1. Bi10Se3(0001) surface (R-3m, #166): r2SCAN+D4 E_surf 0.22 J/m^2
2. TaCo3Ga2 (P-3m1, #164): r2SCAN, for the best-conducting or the mean polarisation (remark: above a zero of ε1 at 0.38 eV that is too damped to count) energy of the first plasmon for the polarisation of highest conductivity or averaged over polarisations 16.83 eV
3. LiBa2Sn6 (P-3m1, #164): r2SCAN volume 30.1 Å3/atom
4. AgIn2AsTe2 (Cc, #9), temperature: 300: Boltzmann equation in r2SCAN+rVV10 average lattice thermal conductivity at 300 K from the Boltzmann transport equation with r2SCAN 1.92 W/(m·K), smallest principal value of the lattice thermal conductivity tensor at 300 K from r²SCAN with van der Waals interactions 1.61 W/(m·K), r2SCAN+rVV10 anisotropy ratio (max/min) of the lattice thermal conductivity at 300 K 1.34, mean fractional phonon linewidth ⟨Γ/ω⟩ at T = 300 K from vdW-corrected r²SCAN 3.2 %, relative coherence contribution to the lattice thermal conductivity at 300 K (BTE, r2SCAN) 5.10 %